DFT results

| Compound | System | Theory | Remark | ⁷¹Ga quadrupolar coupling constant C_Q [MHz] | Asymmetry parameter of the nuclear quadrupole interaction |
|---|---|---|---|---|---|
| a-InGaZnO₄ (cooling rate 3 K/ps) | Ga atom (with a share of the trapped electrons; neighbours O at 1.88, 1.89 and 1.92 Å; nearest metal Ga at 2.60 Å; 1.68 Å from the defect) at an O vacancy holding one H (charge -1; as H on metal; the missing O was bonded to 1 In, 1 Ga and 2 Zn; nearest metals Ga at 1.2 Å, Ga at 1.7 Å, Ga at 2.8 Å, Zn at 3.0 Å and In at 3.3 Å) | LAK on r²SCAN geometries | such values missed their lab check; a learned potential made the glass; it may ionize in a larger cell; metals trap two of the electrons, and in HSE06 such forms are almost never as stable as charge +1 | -21.1 | 0.48 |